DFT results

InN (F-43m); r²SCAN; G_VRH 55.32 GPa; Hill Young's modulus E_H 146.6 GPa; elastic tensor component C11 178.4 GPa; elastic tensor component C12 120.2 GPa; elastic tensor component C44 84.90 GPa; VRH Poisson's ratio 0.325
Ta3Nb3Zn2 (R-3), 2 + 2 superlattice; SevenNet-0 (machine-learned potential); G_VRH 35.93 GPa; Hill Young's modulus E_H 100.7 GPa; VRH Poisson's ratio 0.401; polycrystalline longitudinal elastic wave velocity v_l 4.352 km s⁻¹; transverse elastic wave velocity in the polycrystal 1.770 km s⁻¹; Debye temperature from elastic wave velocities 231.0 K
ordered Hf0.25Ti0.25Zr0.5S0.5Se1.5 (#6), 1 + 1 superlattice; SevenNet-0+D3(BJ) (machine-learned potential); G_VRH 17.62 GPa; Hill Young's modulus E_H 44.74 GPa; VRH Poisson's ratio 0.270
CaCoAuSiGe (#115), 2 + 2 superlattice; PET-OMat-S (machine-learned potential); G_VRH 39.83 GPa; Hill Young's modulus E_H 103.4 GPa; VRH Poisson's ratio 0.298; polycrystalline longitudinal elastic wave velocity v_l 4.338 km s⁻¹; transverse elastic wave velocity in the polycrystal 2.329 km s⁻¹; Debye temperature from elastic wave velocities 295.8 K
LaYScGaC (Pmmm), 1 + 1 superlattice; PET-OMAD-S (machine-learned potential); G_VRH 48.64 GPa; Hill Young's modulus E_H 119.9 GPa; maximum phonon frequency at Γ (simulation cell) 332.7 1/cm; VRH Poisson's ratio 0.232; polycrystalline longitudinal elastic wave velocity v_l 5.143 km s⁻¹; transverse elastic wave velocity in the polycrystal 3.038 km s⁻¹
Y2Si3Ge3 (C2/m), 2 + 2 superlattice; PET-OMAD-S (machine-learned potential); G_VRH 58.48 GPa; Hill Young's modulus E_H 143.0 GPa; VRH Poisson's ratio 0.223; polycrystalline longitudinal elastic wave velocity v_l 5.620 km s⁻¹; transverse elastic wave velocity in the polycrystal 3.356 km s⁻¹; Debye temperature from elastic wave velocities 413.1 K
CrCo2Ru (#119); MACE-MPA-0 (machine-learned potential); G_VRH 122.5 GPa; Hill Young's modulus E_H 310.8 GPa; elastic tensor component C11 334.9 GPa; elastic tensor component C12 178.9 GPa; elastic tensor component C13 157.6 GPa; elastic tensor component C33 354.2 GPa
ZnSiAsP (#81), 2 + 2 superlattice; PET-OMAD-S+D3(BJ) (machine-learned potential); G_VRH 47.34 GPa; Hill Young's modulus E_H 120.0 GPa; VRH Poisson's ratio 0.268; polycrystalline longitudinal elastic wave velocity v_l 5.916 km s⁻¹; transverse elastic wave velocity in the polycrystal 3.332 km s⁻¹; Debye temperature from elastic wave velocities 410.7 K
Cu3FeSe4 (P-43m); SevenNet-l3i5 (machine-learned potential); G_VRH 11.22 GPa; Hill Young's modulus E_H 30.30 GPa; elastic tensor component C11 49.52 GPa; elastic tensor component C12 26.01 GPa; elastic tensor component C44 10.87 GPa; VRH Poisson's ratio 0.351
ordered K0.5Na0.5CuTe0.5Se0.5 (#164), 2 + 2 superlattice; PBEsol; G_VRH 21.14 GPa; Hill Young's modulus E_H 53.39 GPa; elastic tensor component C11 107.9 GPa; elastic tensor component C12 47.39 GPa; elastic tensor component C13 14.44 GPa; elastic tensor component C33 35.41 GPa
MgNbFe2 (#225); MACE-MPA-0 (machine-learned potential); G_VRH 74.67 GPa; Hill Young's modulus E_H 193.2 GPa; elastic tensor component C11 233.9 GPa; elastic tensor component C12 116.9 GPa; elastic tensor component C44 87.94 GPa; maximum phonon frequency at Γ (simulation cell) 340.9 1/cm
HfNbCSe (#187); PET-OMAD-S (machine-learned potential); G_VRH 102.2 GPa; Hill Young's modulus E_H 256.0 GPa; elastic tensor component C11 283.4 GPa; elastic tensor component C12 97.00 GPa; elastic tensor component C13 123.6 GPa; elastic tensor component C33 295.3 GPa
Co4Ag2AlSn (#123), 1 + 1 superlattice; LDA (remark: doubtful); G_VRH 46.56 GPa; Hill Young's modulus E_H 128.8 GPa; elastic tensor component C11 318.0 GPa; elastic tensor component C12 70.22 GPa; elastic tensor component C13 183.6 GPa; elastic tensor component C33 179.8 GPa
WV2Re2Al (#44), 1 + 1 superlattice; MACE-MPA-0 (machine-learned potential); G_VRH 75.28 GPa; Hill Young's modulus E_H 206.1 GPa; maximum phonon frequency at Γ (simulation cell) 250.3 1/cm; VRH Poisson's ratio 0.368; polycrystalline longitudinal elastic wave velocity v_l 5.328 km s⁻¹; transverse elastic wave velocity in the polycrystal 2.431 km s⁻¹
ordered Cs0.5K0.5VN2 (#216); SevenNet-0 (machine-learned potential); G_VRH 27.63 GPa; Hill Young's modulus E_H 76.36 GPa; elastic tensor component C11 128.6 GPa; elastic tensor component C12 97.23 GPa; elastic tensor component C44 40.36 GPa; VRH Poisson's ratio 0.382
Sc2Rh4Ni2BC (#123), 1 + 1 superlattice; SevenNet-0 (machine-learned potential); G_VRH 36.01 GPa; Hill Young's modulus E_H 101.4 GPa; elastic tensor component C11 287.1 GPa; elastic tensor component C12 114.7 GPa; elastic tensor component C13 134.4 GPa; elastic tensor component C33 323.5 GPa
ScGaNb2O8 (#2), 2 + 2 superlattice; MACE-MPA-0 (machine-learned potential); G_VRH 59.92 GPa; Hill Young's modulus E_H 160.3 GPa; VRH Poisson's ratio 0.337; polycrystalline longitudinal elastic wave velocity v_l 6.911 km s⁻¹; transverse elastic wave velocity in the polycrystal 3.424 km s⁻¹; Debye temperature from elastic wave velocities 505.4 K
ordered BiSeI0.5Cl0.5 (#156), 1 + 1 superlattice; rev-vdW-DF2; G_VRH 12.19 GPa; Hill Young's modulus E_H 31.00 GPa; maximum phonon frequency at Γ (simulation cell) 191.6 1/cm; VRH Poisson's ratio 0.272
Fe2CoGa4 (#139); PET-OMat-S (machine-learned potential); G_VRH 84.27 GPa; Hill Young's modulus E_H 211.9 GPa; elastic tensor component C11 229.1 GPa; elastic tensor component C12 101.5 GPa; elastic tensor component C13 104.3 GPa; elastic tensor component C33 230.9 GPa
Mg2Pd3Au3 (#11), 2 + 2 superlattice; PET-OMat-S (machine-learned potential); G_VRH 32.81 GPa; Hill Young's modulus E_H 89.87 GPa; VRH Poisson's ratio 0.370; polycrystalline longitudinal elastic wave velocity v_l 3.654 km s⁻¹; transverse elastic wave velocity in the polycrystal 1.661 km s⁻¹; Debye temperature from elastic wave velocities 217.9 K
Ta4VW (Pmmm), 1 + 1 superlattice; PET-OMAD-S (machine-learned potential); G_VRH 36.38 GPa; Hill Young's modulus E_H 102.5 GPa; VRH Poisson's ratio 0.409; polycrystalline longitudinal elastic wave velocity v_l 3.840 km s⁻¹; transverse elastic wave velocity in the polycrystal 1.507 km s⁻¹; Debye temperature from elastic wave velocities 199.5 K
Ti2W2C3 (#12); PET-MAD-S 1.6 (machine-learned potential); G_VRH 123.7 GPa; Hill Young's modulus E_H 316.7 GPa; VRH Poisson's ratio 0.280; polycrystalline longitudinal elastic wave velocity v_l 6.188 km s⁻¹; transverse elastic wave velocity in the polycrystal 3.422 km s⁻¹; Debye temperature from elastic wave velocities 507.1 K
ordered In0.5Ga0.5As (#156), 3 + 3 superlattice; PBEsol; G_VRH 30.35 GPa; Hill Young's modulus E_H 77.93 GPa; VRH Poisson's ratio 0.284; estimated Vickers hardness (empirical correlation) 4.582 GPa; polycrystalline longitudinal elastic wave velocity v_l 4.296 km s⁻¹; transverse elastic wave velocity in the polycrystal 2.359 km s⁻¹
ordered Ba0.5Sr0.5Mg0.5Zn0.5Si (#25), 1 + 1 superlattice; PET-OMAD-S (machine-learned potential); G_VRH 26.55 GPa; Hill Young's modulus E_H 65.78 GPa; maximum phonon frequency at Γ (simulation cell) 295.1 1/cm; VRH Poisson's ratio 0.239; polycrystalline longitudinal elastic wave velocity v_l 4.319 km s⁻¹; transverse elastic wave velocity in the polycrystal 2.530 km s⁻¹
BaCaZrPbO6 (#12), 2 + 2 superlattice; SevenNet-l3i5 (machine-learned potential); G_VRH 58.20 GPa; Hill Young's modulus E_H 150.7 GPa; VRH Poisson's ratio 0.294; polycrystalline longitudinal elastic wave velocity v_l 5.607 km s⁻¹; transverse elastic wave velocity in the polycrystal 3.027 km s⁻¹; Debye temperature from elastic wave velocities 408.4 K
BeHgSiGeAs4 (#3), 2 + 2 superlattice; MACE-MPA-0 (machine-learned potential); G_VRH 27.16 GPa; Hill Young's modulus E_H 71.69 GPa; VRH Poisson's ratio 0.320; polycrystalline longitudinal elastic wave velocity v_l 4.286 km s⁻¹; transverse elastic wave velocity in the polycrystal 2.206 km s⁻¹; Debye temperature from elastic wave velocities 259.8 K
NbNi3 (#194); SevenNet-l3i5 (machine-learned potential); G_VRH 40.33 GPa; Hill Young's modulus E_H 113.5 GPa; elastic tensor component C11 262.6 GPa; elastic tensor component C12 197.8 GPa; elastic tensor component C13 158.6 GPa; elastic tensor component C33 288.9 GPa
ordered PbSe0.5S0.5 (#123), 3 + 3 superlattice; LDA; G_VRH 34.68 GPa; Hill Young's modulus E_H 87.70 GPa; VRH Poisson's ratio 0.265; polycrystalline longitudinal elastic wave velocity v_l 3.576 km s⁻¹; transverse elastic wave velocity in the polycrystal 2.024 km s⁻¹; Debye temperature from elastic wave velocities 226.9 K
ordered Zn0.5Cd0.5Se (#156), 3 + 3 superlattice; Stillinger-Weber (force field); G_VRH 29.97 GPa; Hill Young's modulus E_H 77.12 GPa; VRH Poisson's ratio 0.287; polycrystalline longitudinal elastic wave velocity v_l 4.246 km s⁻¹; transverse elastic wave velocity in the polycrystal 2.322 km s⁻¹; Debye temperature from elastic wave velocities 263.4 K
AgGaSe2 (#115); LDA; G_VRH 19.61 GPa; Hill Young's modulus E_H 53.61 GPa; elastic tensor component C11 96.11 GPa; elastic tensor component C12 39.52 GPa; elastic tensor component C13 60.51 GPa; elastic tensor component C33 94.28 GPa
ScAlTe2 (P-6m2), 2 + 2 superlattice; PET-OMat-S (machine-learned potential); G_VRH 26.84 GPa; Hill Young's modulus E_H 65.53 GPa; maximum phonon frequency at Γ (simulation cell) 261.2 1/cm; VRH Poisson's ratio 0.221; polycrystalline longitudinal elastic wave velocity v_l 3.808 km s⁻¹; transverse elastic wave velocity in the polycrystal 2.280 km s⁻¹
BaPb2 (#164); r²SCAN; G_VRH 16.98 GPa; Hill Young's modulus E_H 43.54 GPa; elastic tensor component C11 63.72 GPa; elastic tensor component C12 21.23 GPa; elastic tensor component C13 24.17 GPa; elastic tensor component C33 39.45 GPa